Calculations on an isolated system of one neutral silicon atom and one neutral calcium atom (ΔE = E_pair − ΣE_atom, lowest electronic state identified) with scalar-relativistic LDA (remark: not checked against measurements) yield a pair potential V(r) at r = 0.45 Å of 889.5 eV, a pair potential V(r) at r = 0.5 Å of 660.9 eV, a pair potential V(r) at r = 0.6 Å of 394.0 eV, a pair potential V(r) at r = 0.7 Å of 256.0 eV, a pair potential V(r) at r = 0.8 Å of 175.9 eV and a pair potential V(r) at r = 0.9 Å of 119.0 eV.

Calculations on an isolated system of one neutral titanium atom and one neutral cesium atom (ΔE = E_pair − ΣE_atom, lowest electronic state identified) with scalar-relativistic PBE0 (remark: not checked against measurements) yield a pair potential V(r) at r = 0.7 Å of 644.1 eV, a pair potential V(r) at r = 0.8 Å of 410.4 eV, a pair potential V(r) at r = 0.9 Å of 273.5 eV, a pair potential V(r) at r = 1 Å of 183.9 eV, a pair potential V(r) at r = 1.1 Å of 122.6 eV and a pair potential V(r) at r = 1.2 Å of 83.19 eV.

With scalar-relativistic Hartree-Fock, we obtain for an isolated pair of neutral K and Rh atoms (lowest electronic state found, relative to the separate atoms) (remark: not checked against measurements) a pair potential V(r) at r = 2 Å of 3.134 eV and a pair potential V(r) at r = 2.2 Å of 1.797 eV.

Calculations on an isolated system of one neutral helium atom and one neutral rhenium atom (ΔE = E_pair − ΣE_atom, lowest electronic state identified) with scalar-relativistic MP2 (remark: not checked against measurements) yield a pair potential V(r) at r = 0.125 Å of 6317.5 eV, a pair potential V(r) at r = 0.15 Å of 4512.5 eV, a pair potential V(r) at r = 0.2 Å of 2498.9 eV, a pair potential V(r) at r = 0.25 Å of 1516.0 eV, a pair potential V(r) at r = 0.3 Å of 990.3 eV and a pair potential V(r) at r = 0.35 Å of 679.8 eV.

With scalar-relativistic MP2, we obtain for an isolated system of one neutral carbon atom and one neutral ruthenium atom (ΔE = E_pair − ΣE_atom, lowest electronic state identified) (remark: not checked against measurements) a pair potential V(r) at r = 1 Å of 24.20 eV, a pair potential V(r) at r = 1.1 Å of 9.557 eV and a pair potential V(r) at r = 1.2 Å of 1.112 eV.

Calculations on an isolated system of one neutral phosphorus atom and one neutral tungsten atom (ΔE = E_pair − ΣE_atom, lowest electronic state identified) with scalar-relativistic CCSD(T) (remark: not checked against measurements; lacks spin-orbit coupling, which matters here) yield a pair potential V(r) at r = 1.6 Å of 4.215 eV, a pair potential V(r) at r = 1.8 Å of -1.787 eV and a pair potential V(r) at r = 2 Å of -3.716 eV.

Calculations on an isolated system of one neutral helium atom and one neutral chromium atom (ΔE = E_pair − ΣE_atom, lowest electronic state identified) with scalar-relativistic CCSD(T) (remark: not checked against measurements; less sure, as one determinant describes the pair poorly) yield a pair potential V(r) at r = 0.05 Å of 9667.5 eV.

Calculations on an isolated system of one neutral magnesium atom and one neutral strontium atom (ΔE = E_pair − ΣE_atom, lowest electronic state identified) with scalar-relativistic ωB97M-V (remark: not checked against measurements) yield a pair potential V(r) at r = 3 Å of 0.672 eV, a pair potential V(r) at r = 3.25 Å of 0.313 eV, a pair potential V(r) at r = 3.5 Å of 0.115 eV and a pair potential V(r) at r = 3.75 Å of 0.011 eV.

With scalar-relativistic MP2, we obtain for an isolated pair of neutral K and As atoms (lowest electronic state found, relative to the separate atoms) (remark: not checked against measurements) a pair potential V(r) at r = 0.9 Å of 169.0 eV, a pair potential V(r) at r = 1 Å of 112.6 eV, a pair potential V(r) at r = 1.1 Å of 74.69 eV, a pair potential V(r) at r = 1.2 Å of 49.47 eV, a pair potential V(r) at r = 1.3 Å of 32.95 eV and a pair potential V(r) at r = 1.4 Å of 22.19 eV.

Calculations on an isolated system of one neutral yttrium atom and one neutral tellurium atom (ΔE = E_pair − ΣE_atom, lowest electronic state identified) with scalar-relativistic PBE0 (remark: not checked against measurements) yield a pair potential V(r) at r = 0.35 Å of 8060.1 eV, a pair potential V(r) at r = 0.4 Å of 5536.6 eV, a pair potential V(r) at r = 0.45 Å of 3947.0 eV, a pair potential V(r) at r = 0.5 Å of 2921.1 eV, a pair potential V(r) at r = 0.6 Å of 1697.2 eV and a pair potential V(r) at r = 0.7 Å of 1008.6 eV.

Calculations on an isolated system of one neutral hydrogen atom and one neutral indium atom (ΔE = E_pair − ΣE_atom, lowest electronic state identified) with scalar-relativistic Hartree-Fock (remark: not checked against measurements) yield a pair potential V(r) at r = 0.6 Å of 65.15 eV, a pair potential V(r) at r = 0.7 Å of 39.54 eV, a pair potential V(r) at r = 0.8 Å of 24.89 eV, a pair potential V(r) at r = 0.9 Å of 15.81 eV, a pair potential V(r) at r = 1 Å of 9.746 eV and a pair potential V(r) at r = 1.1 Å of 5.601 eV.

Calculations on an isolated system of one neutral chromium atom and one neutral mercury atom (ΔE = E_pair − ΣE_atom, lowest electronic state identified) with scalar-relativistic ωB97M-V (remark: not checked against measurements) yield a pair potential V(r) at r = 0.7 Å of 756.4 eV, a pair potential V(r) at r = 0.8 Å of 443.0 eV, a pair potential V(r) at r = 0.9 Å of 271.3 eV, a pair potential V(r) at r = 1 Å of 171.9 eV, a pair potential V(r) at r = 1.1 Å of 112.0 eV and a pair potential V(r) at r = 1.2 Å of 75.09 eV.

Calculations on an isolated system of one neutral iron atom and one neutral molybdenum atom (ΔE = E_pair − ΣE_atom, lowest electronic state identified) with scalar-relativistic PBE0 (remark: not checked against measurements) yield a pair potential V(r) at r = 0.6 Å of 978.1 eV, a pair potential V(r) at r = 0.7 Å of 527.8 eV, a pair potential V(r) at r = 0.8 Å of 291.0 eV, a pair potential V(r) at r = 0.9 Å of 166.3 eV, a pair potential V(r) at r = 1 Å of 97.11 eV and a pair potential V(r) at r = 1.1 Å of 56.78 eV.

With scalar-relativistic Hartree-Fock, we obtain for an isolated system of one neutral scandium atom and one neutral thallium atom (ΔE = E_pair − ΣE_atom, lowest electronic state identified) (remark: not checked against measurements; lacks spin-orbit coupling, which matters here) a pair potential V(r) at r = 1.6 Å of 20.80 eV, a pair potential V(r) at r = 1.8 Å of 10.59 eV, a pair potential V(r) at r = 2 Å of 5.353 eV, a pair potential V(r) at r = 2.2 Å of 2.505 eV, a pair potential V(r) at r = 2.4 Å of 1.118 eV and a pair potential V(r) at r = 2.6 Å of 0.416 eV.

Calculations on an isolated pair of neutral Ta and Os atoms (lowest electronic state found, relative to the separate atoms) with scalar-relativistic LDA (remark: not checked against measurements) yield a pair potential V(r) at r = 0.45 Å of 7312.0 eV, a pair potential V(r) at r = 0.5 Å of 5136.4 eV, a pair potential V(r) at r = 0.6 Å of 2589.5 eV, a pair potential V(r) at r = 0.7 Å of 1394.9 eV, a pair potential V(r) at r = 0.8 Å of 784.9 eV and a pair potential V(r) at r = 0.9 Å of 451.9 eV.

With scalar-relativistic PBE0, we obtain for an isolated pair of neutral Zn and Ta atoms (lowest electronic state found, relative to the separate atoms) (remark: not checked against measurements; lacks spin-orbit coupling, which matters here) a pair potential V(r) at r = 1.6 Å of 12.03 eV, a pair potential V(r) at r = 1.8 Å of 5.279 eV, a pair potential V(r) at r = 2 Å of 2.071 eV, a pair potential V(r) at r = 2.2 Å of 0.522 eV, a pair potential V(r) at r = 2.4 Å of -0.130 eV and a pair potential V(r) at r = 2.6 Å of -0.310 eV.

Calculations on an isolated system of one neutral titanium atom and one neutral hafnium atom (ΔE = E_pair − ΣE_atom, lowest electronic state identified) with scalar-relativistic r²SCAN (remark: not checked against measurements; r2SCAN's free Ti atom has a configuration that isn't the lowest in CCSD(T); lacks spin-orbit coupling, which matters here) yield a pair potential V(r) at r = 1.6 Å of 4.490 eV, a pair potential V(r) at r = 1.8 Å of -0.149 eV and a pair potential V(r) at r = 2 Å of -1.579 eV.

Calculations on an isolated system of one neutral rhodium atom and one neutral tellurium atom (ΔE = E_pair − ΣE_atom, lowest electronic state identified) with scalar-relativistic CCSD(T) (remark: not checked against measurements) yield a pair potential V(r) at r = 1 Å of 264.6 eV, a pair potential V(r) at r = 1.1 Å of 172.1 eV, a pair potential V(r) at r = 1.2 Å of 110.4 eV, a pair potential V(r) at r = 1.3 Å of 69.95 eV, a pair potential V(r) at r = 1.4 Å of 43.83 eV and a pair potential V(r) at r = 1.5 Å of 26.82 eV.

With scalar-relativistic CCSD(T), we obtain for an isolated pair of neutral Al and La atoms (lowest electronic state found, relative to the separate atoms) (remark: not checked against measurements) a pair potential V(r) at r = 2.2 Å of 0.210 eV and a pair potential V(r) at r = 2.4 Å of -0.622 eV.

Calculations on an isolated system of one neutral germanium atom and one neutral rhodium atom (ΔE = E_pair − ΣE_atom, lowest electronic state identified) with scalar-relativistic ωB97M-V (remark: not checked against measurements) yield a pair potential V(r) at r = 0.7 Å of 653.4 eV, a pair potential V(r) at r = 0.8 Å of 397.7 eV, a pair potential V(r) at r = 0.9 Å of 249.1 eV, a pair potential V(r) at r = 1 Å of 157.2 eV, a pair potential V(r) at r = 1.1 Å of 98.29 eV and a pair potential V(r) at r = 1.2 Å of 59.71 eV.

With scalar-relativistic PBE0, we obtain for an isolated system of one neutral oxygen atom and one neutral gold atom (ΔE = E_pair − ΣE_atom, lowest electronic state identified) (remark: not checked against measurements) a pair potential V(r) at r = 1.1 Å of 35.09 eV, a pair potential V(r) at r = 1.2 Å of 19.40 eV, a pair potential V(r) at r = 1.3 Å of 9.834 eV, a pair potential V(r) at r = 1.4 Å of 4.154 eV, a pair potential V(r) at r = 1.5 Å of 0.905 eV and a pair potential V(r) at r = 1.6 Å of -0.854 eV.

With scalar-relativistic LDA, we obtain for an isolated system of one neutral carbon atom and one neutral silicon atom (ΔE = E_pair − ΣE_atom, lowest electronic state identified) (remark: not checked against measurements) a pair potential V(r) at r = 0.3 Å of 913.0 eV, a pair potential V(r) at r = 0.35 Å of 635.3 eV, a pair potential V(r) at r = 0.4 Å of 450.1 eV, a pair potential V(r) at r = 0.45 Å of 324.8 eV, a pair potential V(r) at r = 0.5 Å of 238.8 eV and a pair potential V(r) at r = 0.6 Å of 136.6 eV.

Calculations on a free pair of neutral chromium atoms (ΔE = E_pair − ΣE_atom, lowest electronic state identified) with scalar-relativistic ωB97M-V (remark: not checked against measurements) yield a pair potential V(r) at r = 1.1 Å of 25.87 eV, a pair potential V(r) at r = 1.2 Å of 13.43 eV, a pair potential V(r) at r = 1.3 Å of 6.864 eV, a pair potential V(r) at r = 1.4 Å of 3.632 eV, a pair potential V(r) at r = 1.5 Å of 1.951 eV and a pair potential V(r) at r = 1.6 Å of 1.062 eV.

With scalar-relativistic Hartree-Fock, we obtain for an isolated pair of neutral Cl and Ge atoms (lowest electronic state found, relative to the separate atoms) (remark: not checked against measurements) a pair potential V(r) at r = 1.8 Å of -0.787 eV and a pair potential V(r) at r = 2 Å of -2.388 eV.